tetragonal Cs2RbTlCl4 in I4/mmm, +2% [001] uniaxial strain / PET-OMAD-S (machine-learned potential) / E_strain 1.505 meV atom⁻¹ / axial stress under uniaxial loading (tensile positive) 0.615 GPa
orthorhombic CaPdAg in Imma / DFT-r2SCAN / electron-phonon interaction constant lambda 0.151 / electron MFP at room temperature 21.99 nm
orthorhombic CoBiS in Pmn21 / DFT (LDA) / computed band gap Eg 0.0 eV
rhombohedral ordered Ga0.75Al0.25P0.25As0.75 in R3m, -1.2% equibiaxial strain in (11-20) / DFT-PBEsol / E_strain 3.170 meV atom⁻¹ / mean in-plane normal stress in the tension-positive convention -1.940 GPa
cubic Sc3GeO in Pm-3m / DFT-PBEsol / directionally averaged bare plasma frequency 4.546 eV / ρ × λ (directional average) 9.086 10⁻¹⁶ Ω m² / Voigt-Reuss-Hill Poisson ratio ν_VRH 0.336 / polycrystalline P-wave velocity 6.102 km/s / shear sound speed (polycrystalline) 3.035 km/s / Debye temperature from elastic constants 404.4 K
rhombohedral PbGe3 in R3m / DFT-r2SCAN / average volume per atom 27 Å3/atom
AlB2 in P6/mmm, -1.2% uniaxial strain along [11-20] / DFT-r2SCAN / wavenumber of the lowest-lying optical phonon at the Brillouin zone centre (negative if imaginary) 301.5 cm⁻¹
diamond (C) / DFT-r2SCAN / computed band gap Eg 4.3 eV; vs measured: band gap 5.47 eV (diamond, 300 K)